Formula; Space group; System; Theory; Valence band maximum below the vacuum level [eV]
(110)-oriented NaRbF2 surface; No. 123; 7.9 Å film; PBEsol; 5.56
CdTeMoO6; No. 113; sheet, 2 layers; r2SCAN; 8.39
(11-20)-oriented ZnHgSSe surface; No. 156; 8.1 Å film; PBEsol; 5.82
(010)-oriented SiGe3 surface; No. 44; 13.1 Å film, hydrogen-capped; LDA; 4.32